DFT results

compound & space group & case & theory & remark & result \\
\hline
Al2 Co1 Rh1 & #44 & - & PBE & doubtful: the average over energy may be far from the value at the Fermi level itself, and can even change the other way & density of states within about 0.4 eV of the Fermi level 0.388 states/eV per atom \\
Co3 Ge3 Ta1 Ti2 & #38 & - & PBE & - & density of states within about 0.2 eV of the Fermi level 0.758 states/eV per atom; spin polarisation near the Fermi level 4.36 %; largest spin moment on one atom 0.534 μB \\
B1 CsF & - & +3% (001) biaxial strain & GW (G0W0@PBEsol) & - & calculated smallest direct gap 8.470 eV \\
Mn1 Si1 Y1 & #129 & - & RPBE & - & density of states within about 0.2 eV of the Fermi level 0.664 states/eV per atom; spin polarisation near the Fermi level -46.33 %; largest spin moment on one atom 2.313 μB \\
rhombohedral WS2 & - & -1.5% (0001) biaxial strain & PET-OMat-S+D3(BJ) (machine-learned potential) & - & energy relative to the unstrained cell 7.253 meV/atom; mean in-plane stress, positive in tension -4.434 GPa \\
SnGe3O8 & C2/m & -1% biaxial strain in the (001) plane & PBE & - & calculated band gap 1.06 eV \\
Al1 In1 N4 Y2 & #115 & under uniaxial strain of +1% in the [100] direction, other dimensions fixed & PBE & - & energy relative to the unstrained cell 0.872 meV/atom; uniaxial stress, positive in tension 1.985 GPa \\
Sr2Co2O5 & P4/mmm & no spin & LDA+U & doubtful: it includes the strain energy of another functional's geometry & energy relative to the ferromagnetic start 796.0 meV per Co atom \\